{"compound": "C₁₀H₁₈N₂NiO₈", "space_group": "P2₁/c, No. 14", "method": "HSE06 hybrid DFT", "theoretical minimum direct band gap [eV]": 4.45}
{"compound": "C₁₇H₁₅NNiO₅S", "space_group": "P1̄, No. 2", "method": "HSE06 hybrid DFT", "theoretical minimum direct band gap [eV]": 3.47}
{"compound": "CuI", "space_group": "P-3m1", "experiment": "CuI (F-43m): electronic permittivity = 5.5 (optical dielectric constant); CuI (marshite, zincblende, F-43m): refractive index = 2.385 (at 535 nm)", "method": "r²SCAN shifted to the HSE06 gap with spin–orbit coupling", "zero-frequency electronic refractive index": 2.32, "electronic dielectric constant": 5.39, "real refractive index (589 nm)": 2.44, "static electronic birefringence": 0.070, "birefringence (λ = 589 nm)": 0.082, "direct absorption edge (α = 1 μm⁻¹) [eV]": 2.94}
{"compound": "BaCaMgF₆", "space_group": "P3̄1c, No. 163", "method": "r2SCAN meta-GGA", "K/μ": 2.62, "v_l [km/s]": 5.02, "v_t [km/s]": 2.53, "mean sound velocity v_m [km/s]": 2.83, "T_D [K]": 330, "κ_min [W m⁻¹ K⁻¹]": 0.86}
{"compound": "La₄CoO₈", "space_group": "C2/c, No. 15", "method": "r²SCAN+U", "nearest-neighbour Co–O distance [Å]": 1.82, "nearest-neighbour La–O distance [Å]": 2.28}
{"compound": "LaPt5Sn2", "space_group": "Immm", "method": "r2SCAN meta-GGA", "average Bader charge of La [e]": 1.72, "average Bader charge of Pt [e]": -0.68, "average Bader charge of Sn [e]": 0.85}
{"compound": "Fe₆AlSn", "space_group": "P4/mmm, No. 123", "method": "r²SCAN with spin–orbit coupling", "magnetic anisotropy constant K [MJ/m³]": 1.34, "magnetic anisotropy energy (MAE) [meV per magnetic atom]": 0.14, "magnetocrystalline anisotropy field μ₀H_A [T]": 2.0, "dimensionless magnetic hardness (κ)": 0.76, "theoretical maximum energy product [kJ/m³]": 586, "spin contribution to the magnetization [T]": 1.72}
{"compound": "Y₈GeTe₄Se₃", "space_group": "R3̄m, No. 166", "method": "r²SCAN+rVV10", "average volume per atom [Å^3/atom]": 26.6}
{"compound": "C4H8Li2N8O10", "space_group": "P-1", "method": "r²SCAN with spin–orbit coupling", "r²SCAN energy gap with spin-orbit interaction [eV]": 2.83}
{"compound": "Cu₃RuO₆", "space_group": "R3̄, No. 148", "method": "r2SCAN meta-GGA", "remark": "metallic, and in good metals electrons carry most of the heat", "K/μ": 2.45, "v_l [km/s]": 6.45, "v_t [km/s]": 3.32, "mean sound velocity v_m [km/s]": 3.72, "T_D [K]": 513, "κ_min [W m⁻¹ K⁻¹]": 1.6}
{"compound": "PdAu₂Bi", "space_group": "Pmmn, No. 59", "method": "r2SCAN meta-GGA", "G [GPa]": 21.0, "elastic modulus [GPa]": 59.1, "Poisson ratio (ν)": 0.41, "density ρ [g cm⁻³]": 14.9, "bulk modulus under hydrostatic loading [GPa]": 103, "universal anisotropy index (5G_V/G_R + K_V/K_R − 6)": 1.2}
{"compound": "MnPd₄", "space_group": "I4/m, No. 87", "method": "r2SCAN meta-GGA", "max. atomic-sphere spin moment m_s [μ_B]": 4.21}